HSEsol gives a neutral vacancy on the aluminum sublattice (VAl) (site 2 of 3) in In2Al3PSb4 (Imm2, #44) (50-atom cell) (remark: doubtful) a total spin magnetic moment of the cell of 1 μB.
optB88-vdW gives mercury replacing gallium (HgGa) (site 1 of 3) in InGa3Te3Se (P3m1, #156) (1 in 12) (remark: doubtful) a total spin magnetic moment of the cell of 0.000 μB and a largest atomic spin magnetic moment of 0.000 μB.
PBEsol predicts that Mg7CoGe6O21 (R-3, #148) (middle pair) has a total spin magnetic moment of the cell of 2 μB and a largest atomic spin magnetic moment of 0.729 μB.
r²SCAN+rVV10 gives sulfur replacing iodine (SI) in InTeI (C2/m, #12) (1 in 12) a total spin magnetic moment of the cell of 1 μB and a largest atomic spin magnetic moment of 0.476 μB.
r²SCAN+rVV10 gives lead replacing indium (PbIn) in cubic double perovskite Cs2KInCl6 (1 in 4) a total spin magnetic moment of the cell of 1 μB and a largest atomic spin magnetic moment of 0.241 μB.
PBEsol predicts that a neutral vacancy on the rubidium sublattice (VRb) (6-fold site) in Rb3NaRu2O8 (P-3m1, #164) (42-atom cell) has a total spin magnetic moment of the cell of 11 μB and a largest atomic spin magnetic moment of 0.766 μB.
r2SCAN predicts that a neutral Al vacancy in chalcopyrite AgAlS2 (I-42d) (40-atom cell) (remark: doubtful: the moment doesn't fit the electron count, so bands are partly filled on this k-mesh) has a total spin magnetic moment of the cell of 0.787 μB and a largest atomic spin magnetic moment of 0.072 μB.
AM05 predicts that Bi substituting for Cd in K2CaCdSb2 (P-4m2) (1 in 4) (remark: doubtful: the moment doesn't fit the electron count, so bands are partly filled on this k-mesh) has a total spin magnetic moment of the cell of 0.704 μB and a largest atomic spin magnetic moment of 0.123 μB.
r2SCAN predicts that a neutral vacancy on the lutetium sublattice (VLu) in Lu2ScAlO6 (C2/m, #12) (40-atom cell) has a total spin magnetic moment of the cell of 3 μB and a largest atomic spin magnetic moment of 0.754 μB.
SOGGA11-X predicts that a neutral selenium antisite on the lead site (SePb) (site 4 of 6) in Pb6SnSe4Te3 (Cm, #8) (42-atom cell) has a total spin magnetic moment of the cell of 2 μB and a largest atomic spin magnetic moment of 0.639 μB.
PBEsol+SOC predicts that vanadium replacing selenium in CaSeO4 (Cmce, #64) (1 in 4) has a total spin magnetic moment of the cell of 1 μB, a largest atomic spin magnetic moment of 0.514 μB and a max. abs. orbital moment on a single atom of 0.002 μB.
HSE06 predicts that a neutral Ga-on-P antisite in GaAlPSb (P2/m) (32-atom cell) (remark: doubtful: a missing or small moment may come from starting with too little spin, or none) has a total spin magnetic moment of the cell of 0.000 μB and a largest atomic spin magnetic moment of 0.000 μB.